Fr2PuCl6 (P-3m1) by r2SCAN+rVV10 -> saturation magnetisation μ_0M_s 0.16 T
rhombohedral manganese chromium telluride (MnCrTe3) (#148) by r2SCAN+rVV10 -> saturation magnetisation μ_0M_s 0.64 T, spin polarization of the density of states at the Fermi level 90 %
Na2LiNpI6 (R3) by r2SCAN+rVV10 -> saturation magnetisation μ_0M_s 0.13 T
Ba2UBe2P4 (C2/m) by r2SCAN -> saturation magnetisation μ_0M_s 0.11 T, spin polarization of the density of states at the Fermi level 79 %
triclinic CoLa8BaSi6O26 (#1) by r2SCAN+U -> saturation magnetisation μ_0M_s 0.060 T
rhombohedral TlCeS2O8 (#166) by r2SCAN+U -> saturation magnetisation μ_0M_s 0.068 T
triclinic C18H22CuN4O8S2 (#2) by r2SCAN+rVV10 -> saturation magnetisation μ_0M_s 0.024 T
AgCuAsS4 (I-4) by r2SCAN -> saturation magnetisation μ_0M_s 0.064 T, spin polarization of the density of states at the Fermi level -35 %
trigonal barium gold phosphide (Ba6AuP) (#163) by r2SCAN -> saturation magnetisation μ_0M_s 0.003 T
FeSn2 (Fddd) by r2SCAN -> saturation magnetisation μ_0M_s 0.46 T, spin polarization of the density of states at the Fermi level -1 %
tetragonal lanthanum cobalt copper silicide (LaCoCuSi2) (#119) by r2SCAN -> saturation magnetisation μ_0M_s 0.23 T, spin polarization of the density of states at the Fermi level -5 %
rhombohedral cesium indium neptunium chloride (CsIn2NpCl6) (#146) by r2SCAN+rVV10 -> saturation magnetisation μ_0M_s 0.14 T
rhombohedral CaNiC2O6 (#148) by r2SCAN+U -> saturation magnetisation μ_0M_s 0.22 T
orthorhombic NiPt3 intermetallic (#65) by r2SCAN -> saturation magnetisation μ_0M_s 0.33 T, spin polarization of the density of states at the Fermi level -16 %
triclinic C10H24Cl3CuN (#2) by r2SCAN+rVV10 -> saturation magnetisation μ_0M_s 0.033 T
orthorhombic Ba2Ag3Ga intermetallic (#44) by r2SCAN -> saturation magnetisation μ_0M_s 0.036 T, spin polarization of the density of states at the Fermi level -15 %